First-principles data

r²SCAN+rVV10 run on p(2×2) asymmetric-dimer reconstruction of clean Si(100), surface Si atom (bonded to 3 Si, and to Cl of the adsorbate; 0.3 Å below the adsorbate-free surface's top heavy atom) beside reacted SiH2Cl2 (split into ClH2Si (on Si) and Cl (on Si)), surface coverage 0.85 nm⁻² (remark: other products may be lower) finished: shortest bond length Si-Si = 2.36 Å, longest bond length Si-Si = 2.41 Å, bond length Si-Cl (to the adsorbate) = 2.08 Å
r²SCAN+rVV10 run on bare C54-TiSi2(001), surface Si atom (bonded to 2 Si and 4 Ti, and to B of the adsorbate; 0.1 Å below the adsorbate-free surface's top heavy atom) beside intact adsorbed BCl3, coverage 0.64 per nm² (remark: the thin slab distorts; the surface is metastable, as it has a lower form) finished: shortest bond length Si-Si = 2.47 Å, longest bond length Si-Si = 2.58 Å, shortest bond length Si-Ti = 2.56 Å, longest bond length Si-Ti = 2.82 Å, bond length Si-B (to the adsorbate) = 2.01 Å